Calculations on the In_Ge defect in Ge (P-3m1) (biaxial ε∥ = -2% on (0001), doping level 1/36) with r²SCAN (remark: doubtful: it includes the strain energy of another functional's geometry) yield a substitution energy of 0.50 eV.
With WC, we obtain for the (11-20) surface plane of YSi2 (P6/mmm) (d_slab = 4.1 Å) a density of states within about 0.2 eV of the Fermi level of 0.838 states/eV per atom.
Calculations on the Mg_Mn defect in MnTaSe2Te2 (P-6m2) (1 out of 4) with rVV10 (remark: not the ground state) yield a lattice constant a of 3.565 Å, a lattice constant c of 13.51 Å, a mean distance from the doped site to its 6 nearest neighbours of 2.861 Å and a change in volume per atom of 1.737 %.
With GGA-PBE, we obtain for the V_Hf^× defect (site 1 of 2) in MgZnHf2O6 (R3) (periodic cell with 40 atoms) a net spin moment of the cell of 4.001 μB and a largest spin moment on one atom of 0.518 μB.
With GGA-PBEsol, we obtain for TiTaNbC3 (I4mm) a density of states within about 0.2 eV of the Fermi level of 0.332 states/eV per atom.
With HSE06@PBE, we obtain for the (0 0 1) surface plane of rock-salt SrO (d_slab = 12.8 Å) an electron affinity of 1.01 eV. As measured, SrO (Fm-3m) has an electron affinity of 1 eV.
With GGA-PBEsol, we obtain for the (10-10) surface plane of Mg5Pb (P-62m) (d_slab = 9.6 Å) a mean distance to the nearest neighbour of 3.099 Å, a distance between the film's outermost nuclei of 7.986 Å and a shortest distance between two atoms of 3.017 Å.
With GGA-PBE, we obtain for MgRuO3 (R3c) a density of 5.434 g/cm³, a mean distance to the nearest neighbour of 1.998 Å, a lattice constant a of 5.151 Å, a lattice constant c of 13.84 Å and a mean distance from Mg to its 6 nearest neighbours of 2.110 Å.